DFT results

Sb incorporated on the Zr sublattice (Sb_Zr) in Zr2ON2 (C2/m, #12) was studied in the study of a defect (r²SCAN, against HSE06's band edges, with one trapped carrier's self-interaction removed), where its mid-gap defect formation energy in the most favourable chemical-potential limit equals 2.04 eV, its defect emission peak energy equals 1.69 eV and its classical carrier capture barrier ΔEb equals 0.99 eV. Ca15CuS16 (I4/mmm, #139) was studied in r²SCAN, where its atomic volume equals 22.7 A^3/atom. The (210) surface of Sc2Au (Pnma) was studied in r²SCAN, where its work function Φ equals 3.71 eV. Within r²SCAN, Ga27As26P (F-43m) is found to have a compression modulus of 73 GPa. Within r²SCAN, Ga27As26S (F-43m, #216) is found to have a compression modulus of 68 GPa. a TiSi31(111) slab (I-43m, #217) was studied in r²SCAN (remark: may be polar), where its E_surf equals 1.56 J m-2. CuMg26O27 (I4/mmm, #139) was studied in r²SCAN, where its formation energy from the elements equals -2.91 eV per atom. Ca2MgIr2 (Immm, #71) was studied in r²SCAN (remark: the magnetic order is undecided), where its net magnetization equals 0.11 μ_B/atom.